{"formula": "orthorhombic BiCZr3", "sg": "Cmcm, orthorhombic", "xc": "r2SCAN", "E_f [eV per atom]": -0.7}
{"formula": "rhombohedral Ba24LaO32Sr7", "sg": "R3m, rhombohedral", "xc": "r²SCAN0", "E_f [eV per atom]": -2.8}
{"formula": "orthorhombic CaNb2O4", "sg": "Pbcn, orthorhombic", "xc": "HSE06", "E_f [eV per atom]": -2.8}
{"formula": "Cu8In7AlSe8S8", "sg": "C2", "xc": "HSEsol", "E_f [eV per atom]": -0.6}
{"formula": "orthorhombic Ge2Sc", "sg": "Cmcm, orthorhombic", "xc": "r2SCAN", "E_f [eV per atom]": -0.6}
{"formula": "YRuO3", "sg": "Pnma", "xc": "HSE06", "E_f [eV per atom]": -2.4}
{"formula": "orthorhombic Cu10MgSr", "sg": "Pmmm, orthorhombic", "xc": "r2SCAN", "E_f [eV per atom]": 0.0}
{"formula": "tetragonal Ag5CaIn", "sg": "I-4m2, tetragonal", "xc": "r2SCAN", "E_f [eV per atom]": -0.2}
{"formula": "tetragonal BaCuO5Pr2", "sg": "P4/mbm, tetragonal", "xc": "r²SCAN+rVV10", "E_f [eV per atom]": -2.9}
{"formula": "trigonal Ag2HfO8P2", "sg": "P-3, trigonal", "case": "no spin", "xc": "r²SCANh", "E_f [eV per atom]": -2.3}
{"formula": "stibioclaudetite (AsO3Sb)", "xc": "r²SCAN+rVV10", "E_f [eV per atom]": -1.4}
{"formula": "Pt3BiSbSe2", "sg": "C2/m", "xc": "r2SCAN", "E_f [eV per atom]": -0.4}
{"formula": "rhombohedral Co3Ga2", "sg": "R-3m, rhombohedral", "xc": "r2SCAN", "E_f [eV per atom]": -0.1}
{"formula": "tetragonal CaLa4N4", "sg": "I4/m, tetragonal", "xc": "r2SCAN", "E_f [eV per atom]": -1.3}
{"formula": "beta-IrTi", "sg": "Pm-3m, cubic", "xc": "r²SCAN+rVV10", "E_f [eV per atom]": -0.8}
{"formula": "cubic Hf12N4SiZn12", "sg": "F-43m, cubic", "case": "no spin", "xc": "r2SCAN", "E_f [eV per atom]": -0.7}
{"formula": "rhombohedral As2STe2", "sg": "R-3m, rhombohedral", "xc": "HSE06+D3", "E_f [eV per atom]": 0.0}
{"formula": "Sr2HgIn3", "sg": "Cm", "xc": "r2SCAN", "E_f [eV per atom]": -0.6}
{"formula": "triclinic Ca11CdF12O12", "sg": "P1, triclinic", "xc": "r2SCAN", "E_f [eV per atom]": -3.1}
{"formula": "tetragonal SeSnY2", "sg": "I41/amd, tetragonal", "xc": "r²SCAN+rVV10", "E_f [eV per atom]": -1.5}
{"formula": "tetragonal Li2MnO4Zr", "sg": "I-4m2, tetragonal", "xc": "r²SCAN+U", "E_f [eV per atom]": -2.7}
{"formula": "monoclinic F16Mn7", "sg": "C2/m, monoclinic", "xc": "r²SCAN+U", "E_f [eV per atom]": -2.9}
{"formula": "tetragonal AlGa3Ni9Tc3", "sg": "P4/mmm, tetragonal", "xc": "r2SCAN", "E_f [eV per atom]": -0.1}
{"formula": "monoclinic MoSb4Zr", "sg": "Cm, monoclinic", "xc": "r2SCAN", "E_f [eV per atom]": -0.3}